First-principles data

(110)-oriented tetragonal V4Zn5 surface (I4/mmm), half a layer of Zn termination above V2Zn by DFT (r2SCAN) → magnetic moment within the atomic spheres of the uppermost V atoms 1.09 Bohr magnetons
(100)-oriented orthorhombic TaV2C surface (Cmcm), TaV2C termination above TaV2C by DFT (r2SCAN) → mean of the two principal surface stresses (tension positive) 4.5 N/m
Ba3SnP3 (P21/c), (001) surface, ending in Ba over Ba and Sn, from the bulk band edges by r2SCAN+rVV10 → ionization potential (IP) 2.8 eV
monoclinic InGaZnO4 (P2/m), Sn–vacancy defect pair (Sn(Ga)–V(In)), chemically ordered alloy by hybrid DFT (HSE06) (remark: Sn_Ga–v_In(+2) can rearrange into a lower defect; the host may rearrange around Sn_Ga–v_In(+2); a lower state of Sn_Ga–v_In(+2) may be missing; Sn_Ga–v_In can rearrange into a lower defect) → M_tot (q = +2) 2 Bohr magnetons
(105)-oriented tetragonal Ba4Bi3O10 surface (I4/mmm), half a layer of Ba2O termination above O by DFT (r2SCAN) → work function φ 3.1 eV
(210)-oriented cubic GeV4S8 surface (F-43m), S (out of VS) termination above S (out of 3 S), V, 2 S (out of 3 S), V (out of VS) and Ge by DFT (r2SCAN) → surface energy 0.5 J/m2
β-La2WO6 (P2_12_12_1), O-site C (C(O)), site at 0.17 0.3 0.25, multiplicity 4, Wyckoff letter a by r2SCAN with HSE06 band edges (remark: further charges may be stable) → (2-/4+) defect level above the top of the valence band 2.97 eV, (2-/4+) defect level below the bottom of the conduction band 1.78 eV
Sc2O3 (Ia-3), Ge migration by the interstitial mechanism, bixbyite, charge +4 by DFT (r2SCAN) → three-dimensional migration energy 1.78 eV
(100)-oriented beta-TiCu3 surface, TiCu3 termination above TiCu3 by DFT (r2SCAN) → Ti surface-atom displacement along the outward normal, referenced to the slab center -0.01 Å, Cu surface-atom displacement along the outward normal, referenced to the slab center -0.04 Å
tetragonal BeCdSn2As4 (I-4), Be-site Al (Al(Be)) by DD-RSH-CAM (remark: further charges may be stable) → (0/+) defect level above the top of the valence band 0.86 eV, (0/+) defect level below the bottom of the conduction band 0.00 eV
cubic Al8SbAs7 (F-43m), neutral Al vacancy (V(Al)), Wyckoff position 16e at (0.13, 0.13, 0.13), Al-rich limit by DFT (r2SCAN) → formation enthalpy 3.7 eV
(11-2)-oriented monoclinic Cu2CdSiSe3S surface (Cm), Se termination above Si, from the bulk band edges by hybrid DFT (HSE06) → electron affinity (EA) 4.0 eV
La2BiO2 (I4/mmm), dilute S solute by DFT (r2SCAN) (remark: it replaces Bi) → solution energy referenced to the solute chemical potential at saturation 1.38 eV, volume change -8.4 Å³ per solute atom
(101)-oriented tetragonal Ca3Al2O6 surface (I4/mmm), AlO termination above O, from the bulk band edges by DFT (r2SCAN) → electron affinity (EA) 1.5 eV
(10-11)-oriented hexagonal Laves phase HfFe2 surface, half a layer of Hf termination above 2 Fe by DFT (r2SCAN) → work function φ 4.0 eV
tetragonal Cd2TeSe (P-4m2), Cd vacancy (V(Cd)), growth conditions giving the lowest defect formation energy by r2SCAN+rVV10 with HSE06 band edges (remark: further charges may be stable) → defect formation enthalpy with the Fermi energy at midgap 1.69 eV
(001)-oriented monoclinic Ca2Fe9O13 surface (C2/m), O termination above Fe by DFT (r2SCAN) → work function φ 4.5 eV
orthorhombic Zn2SnO4 (Cmmm), O-site N (N(O)), on the 4g position, fractional coordinates 0.25, 0, 0 by hybrid DFT (HSE06) (remark: further charges may be stable) → (-/0) defect level above the top of the valence band 1.08 eV, (-/0) defect level below the bottom of the conduction band 1.40 eV
monoclinic La2Ti2SiO9 (C2/m), O-site N (N(O)), 4i site at (0.47, 0, 0.81) by r2SCAN with HSE06 band edges → zero-phonon transition energy for electron capture by the q = 0 defect 2.55 eV, Franck–Condon shift for electron capture at charge 0 1.29 eV, average vibrational quantum for electron capture by a centre of charge 0 65 meV, lower bound on the Huang–Rhys factor S for electron capture in charge state 0 19.8, classical barrier height E_b for radiationless electron capture at defect charge 0 0.31 eV, PL peak position for radiative electron capture by the 0 charge state 1.26 eV
(010)-oriented triclinic C4H12CaO10 surface (P-1), H termination above H and H by r2SCAN+rVV10 → calculated energy gap at the surface 4.84 eV
(100)-oriented monoclinic Ba6TeSe2S3 surface (C2/m), Ba2TeS termination above BaSeS and, on the other side, BaSeS termination above Ba by r2SCAN+rVV10 → avg. surface energy γ_s 0.42 J/m2, filled surface-state position with respect to the VB maximum 0.33 eV, average tensile surface stress (τ_11 + τ_22)/2 0.6 N/m
(001)-oriented tetragonal TiNbIr2 surface (P4/mmm), Ir termination above Ti and, on the other side, Nb termination above Ir by DFT (r2SCAN) → avg. surface energy γ_s 3.18 J/m2, average tensile surface stress (τ_11 + τ_22)/2 2.3 N/m
(100)-oriented monoclinic AuGa5Te8 surface (C2), half a layer of Te termination above Ga, from the bulk band edges by hybrid DFT (HSE06) → electron affinity (EA) 4.6 eV
(001)-oriented triclinic ZnInGaTe3S surface (P1), half a layer of Ga termination above Te, from the bulk band edges by hybrid DFT (HSE06) → electron affinity (EA) 4.1 eV